Calculated properties

1. baddeleyite (zirconium(IV) oxide), Ga_Zr-Al_Zr, charge -1, spin 1/2, about C1 symmetry, nucleus: Zr with 7 O at 2.03 to 2.29 Å, 2.23 Å from the atom with the most spin: r²SCAN on HSE06 geometries (remark: this charge is never the stable one; the isotropic part is numerically unsure by about 3 MHz; the isotropic part lacks core polarization; in a test radical the isotropic part was over 25% off the all-electron value) ⁹¹Zr isotropic hyperfine coupling constant 7.28 MHz
2. hafnium zirconate (Pc, #7), W_Hf-Mg_Hf, polar orthorhombic phase, Hf and Zr in alternate (001) planes, charge -2, spin 1, about C1 symmetry, nucleus: Zr with 7 O at 2.07 to 2.31 Å, 3.4 Å from the atom with the most spin: PBEsol on HSE06 geometries (remark: hardly checked against measurements for such a metal; the isotropic part is numerically unsure by about 3 MHz; the isotropic part lacks core polarization) ⁹¹Zr isotropic hyperfine coupling constant -6.32 MHz